When AsF5 (P6_3/mmc) is calculated with optB86b-vdW, the heat of formation is -2.11 eV per atom.
When CaTiB2O6 (C2/c) is calculated with r²SCAN, the heat of formation is -3.00 eV per atom.
We ran r²SCAN on SrAs2O6 (P-31m) and found that its heat of formation is -1.93 eV per atom.
We ran r²SCAN on SrThAl4 (P6/mmm) and found that its heat of formation is -0.37 eV per atom.
In the lab, RuSi (phase not stated) shows a formation enthalpy of -84.098 kJ/mol, or -0.43581 eV/atom. We ran GGA-PBEsol on CsCl-type RuSi (Pm-3m) and found that its heat of formation is -0.72 eV per atom.
We ran r²SCAN on Bi2ZnO6 (P-31m) and found that its heat of formation is -0.93 eV per atom.
When Cs3Cu8Se6 (C2/m) is calculated with r²SCAN, the heat of formation is -0.56 eV per atom.
We ran r²SCAN on RaPd3 (Pnma) and found that its heat of formation is -0.35 eV per atom.
When BaGa4 (I4/mmm) is calculated with GGA-PBE, the heat of formation is -0.46 eV per atom.
We ran r²SCAN on Na2Pb2S3 (I213) and found that its heat of formation is -0.91 eV per atom.
When BaPtP (P213) is calculated with r2SCAN+rVV10, the heat of formation is -1.25 eV per atom.
We ran GGA-PBEsol on Re3B (C2/m) and found that its heat of formation is -0.23 eV per atom.